Li2Al2SiGe in P-4m2
functional: DFT-LDA
V/N: 17 Å³/atom